DFT results

transition-state theory on r²SCAN+rVV10 run on (001)-oriented monoclinic HfO2 with an aminated surface of 3.8 NH2 bridges and 3.8 OH bridges per nm², reaction O-H* + MoF6 → O-MoF5* + HF, 1.06 nm² surface unit cell, gas-phase pressure of 10 Pa (remark: this method missed its lab check on sticking probabilities; a lower path may exist; the slab has a lower form) finished: log10 kr (reverse reaction, kr in s⁻¹) at 250 °C = 10.0, log10 of the reaction probability at 250 °C = -0.2
transition-state theory on optB88-vdW//r²SCAN+rVV10 run on methylated a-SiO2 slab modeling SiOCH, bearing 2.8 Si-CH3 groups and 1.4 OH groups per nm², (1,3-cyclohexadiene)(methylcyclopentadienyl)iridium adsorbed on a full inhibitor layer of (dimethylamino)trimethylsilane (bound by SiMe3(NMe2) + H* → SiC3H9* + C2H7N; 0.7 per nm²), 1.45 nm² periodic slab model (remark: not checked against measurements; one patch of a glass that a learned potential made; the slab may have a lower form; with estimated vibrations) finished: Arrhenius E_des for intact molecular desorption at 250 °C = 0.78 eV, log10[k_des,mol (s⁻¹)] at 150 °C = 9.0, log10[k_des,mol (s⁻¹)] at 250 °C = 10.8, log10[k_des,mol (s⁻¹)] at 350 °C = 12.0
r²SCAN+rVV10 run on bare Ru(0001), reaction Ru(tmm)(CO)3 → C7H5O3Ru* + H* (by C-H scission; Ru(tmm)(CO)3 = tricarbonyl(trimethylenemethane)ruthenium) at a full inhibitor layer of FC6H4NH2 (bound by FC6H4NH2 → C6H5NF* + ½ H2; 2.5 per nm²), less one molecule per cell,, 1.57 nm² cell finished: reacting C···H separation at the transition state = 1.54 Å, reacting H···Ru separation at the transition state = 1.63 Å, reacting C···Ru separation at the transition state = 2.08 Å
transition-state theory on optB88-vdW//r²SCAN+rVV10 run on clean TiN (100) facet, bis(acetylacetonato)dioxomolybdenum adsorbed on a full inhibitor layer of butanethiol (bound by BuSH → C4H9S* + ½ H2; 5.6 per nm²), 1.78 nm² periodic slab model (remark: not checked against measurements; its electronic state is in doubt; the reference layer relaxed to a lower form; with estimated vibrations) finished: log10[k_des,mol (s⁻¹)] at 150 °C = 10.0, log10[k_des,mol (s⁻¹)] at 250 °C = 11.7, log10[k_des,mol (s⁻¹)] at 350 °C = 12.8
r²SCAN+rVV10 run on clean W(110) surface, H2 adsorbed on a full inhibitor layer of (dimethylamino)trimethylsilane (bound by SiMe3(NMe2) → SiC5H14N* + ½ H2; 2.0 per nm²), 1.48 nm² periodic slab model (remark: this method missed its lab check on layers' densities and losses) finished: energy of molecular adsorption, with negative values meaning bound = -0.04 eV
transition-state theory on r²SCAN+rVV10 run on disordered RuO2 layer on Ru(0001), with 3.8 OH per nm² (a model of ruthenium's native oxide), reaction O-H* + Ru(EtCp)2 → O-Ru(EtCp)* + EtCpH (Ru(EtCp)2 = bis(ethylcyclopentadienyl)ruthenium) at a full inhibitor layer of aniline (bound by aniline + OH* → C6H6N* + H2O; 3.8 per nm²), less one molecule per cell,, 1.57 nm² surface unit cell, gas-phase pressure of 10 Pa (remark: not checked against measurements; its electronic state is in doubt; one patch of a glass that a learned potential made; with estimated vibrations) finished: base-10 logarithm of the Arrhenius A factor for reaction from the adsorbed precursor state in s⁻¹ at 250 °C = 12.6, lg(k/s⁻¹) for the reaction starting from the adsorbed state, 250 °C = -9.4
rev-vdW-DF2//r²SCAN+rVV10 run on clean Mo(110) surface, reaction [C6H12BO2]* + MoCl5 → Cl* + [C6H12BO2]MoCl4* at a full inhibitor layer of pinacolborane (bound by HBpin → BC6H12O2* + ½ H2; 2.6 per nm²), 1.54 nm² periodic slab model (remark: not checked against measurements; its electronic state is in doubt) finished: energy change of reaction from isolated reactants to adsorbed products = -2.60 eV
transition-state theory on optB88-vdW//r²SCAN+rVV10 run on clean Cu(111) surface, reaction HfCp2Me2 → HfC11H13* + CH3* (HfCp2Me2 = bis(cyclopentadienyl)dimethylhafnium) at a full inhibitor layer of aniline (bound by aniline → C6H6N* + ½ H2; 5.4 per nm²), 1.48 nm² surface unit cell, gas-phase pressure of 10 Pa (remark: not checked against measurements; a surface atom is drawn up, over an unknown barrier; from a constrained structure, not a true saddle; the final products' energy is unknown; the top may be a constrained point on the way into the layer; with estimated vibrations) finished: log10 of the net rate per site in s⁻¹ at 150 °C, ignoring competing reactions = -43.7, log10 of the net rate per site in s⁻¹ at 250 °C, ignoring competing reactions = -35.8, log10 of the net rate per site in s⁻¹ at 350 °C, ignoring competing reactions = -30.3